Simulation summary

GGA-PBEsol predicts that the zirconium carbosulfide MAX phase (11-20) surface [P63/mmc] (8.5 Å film) has an average nearest-neighbour interatomic distance of 2.317 Å, a film thickness t from the outermost nuclear positions of 7.148 Å and a shortest interatomic contact of 2.209 Å.

HSE gives the In3P2As (11-20) surface [P3m1] (6.3 Å film) a computed energy gap of 1.06 eV.

MACE-MPA-0 (machine-learned potential) predicts that TiMo5 [P4/mmm] has a V/N of 15.8 A^3/atom.

LDA gives the (010) surface of TiGeSi [C2/c] (8.3 Å film) a work function Φ of 4.70 eV.

GGA-PBEsol gives Pd5Pt3Ge4Si4 [Pm] (remark: doubtful: the k-mesh, or the interpolation on it, may be too coarse) a cell parameter a of 5.642 Å, a length of lattice vector b of 3.575 Å and a cell length c of 12.17 Å.

SevenNet-l3i5 (machine-learned potential) predicts that the Zr3Te2S (10-10) surface [R32] (9.2 Å film) has a surface energy σ of 0.67 J/m2.

optB88-vdW gives a neutral O vacancy (site 6 of 8) in Ti3GeO8 [Cm] (36-atom cell, from the pure elements) (remark: doubtful: it includes the strain energy of another functional's geometry) a defect formation enthalpy ΔHf of 5.22 eV.

PBE+D3 predicts that a freestanding sheet of bismuth telluride (Bi2Te3) [R-3m] (1 layer) has an E_form of -0.18 eV atom⁻¹.

PET-OMat-S (machine-learned potential) predicts that the (11-20) surface of In4GaP2As3 [R3m] (8.4 Å film) has a surface energy σ of 0.44 J/m2.

PBE+D4 predicts that the (11-20) surface of TeO3 [R-3c] (5.1 Å film) (remark: doubtful: it includes the strain energy of another functional's geometry) has a surface energy σ of 1.12 J/m2.

SevenNet-0 (machine-learned potential) gives the β-germanium nitride (0001) surface (4.7 Å film) a surface energy σ of 1.87 J/m2.

GGA-PBE gives NiSb2O4 [P42/mbc] (remark: not the ground state) a largest on-site spin moment of 1.562 μ_B.

When GeO2 (P3221) is measured, the band gap is 6.6 eV (hexagonal, quartz type). HSE06@PBE gives α-quartz GeO2 [P3221] a computed largest spacing between adjacent energy levels near the Fermi level of 5.294 eV and a computed HOMO-LUMO gap of 5.294 eV.

LDA gives a neutral Ti vacancy in TiMoSe2Te2 [P3m1] (24-atom cell, from the pure elements) (remark: doubtful: it includes the strain energy of another functional's geometry) a defect formation enthalpy ΔHf of 3.49 eV.

LDA (VWN) predicts that In2B [Pnnm] has an electronic DOS in a window of about ±0.2 eV centered on the Fermi energy of 0.332 states/eV per atom.

GGA-PBEsol predicts that Al4AsP3 [P-43m] has a V/N of 21.0 A^3/atom.